First-principles data

| Crystal | Case | Method | Remark | Result |
|---|---|---|---|---|
| bare monoclinic ZrO2(-111) | ordered monolayer of the carboxylic acid C19H38O2 (R-COOH → RCOO* + H*, R = octadecyl, H* on a surface anion) | rev-vdW-DF2 | this kind of calculation missed its lab check | surface density that minimises the energy per molecule, of the two values 2.25 and 4.51 2.25 molecules/nm² |
| amorphous ternary oxide containing indium and gallium in a mole ratio of 1 to 2 | Ga atom (bonded to 4 O; to 5 O without the defect; 3.48 Å from the defect) at an O vacancy (charge +2; the missing O was bonded to 1 In and 2 Ga; nearest metals Ga at 1.8 Å, Ga at 2.2 Å, In at 2.7 Å, Ga at 3.5 Å and Ga at 3.5 Å) | r²SCAN | not checked against measurements; a learned potential made the glass; includes a lasting rearrangement of the glass; without the cell's charged background, about 0.2 eV higher per unit of positive charge; with the core hole its sign may differ | Ga 1s XPS binding energy shift (initial-state approximation) referenced to the mean of all Ga sites in the defect-free film 0.04 eV; defect-induced initial-state shift in the Ga 1s binding energy of the same atom 0.22 eV |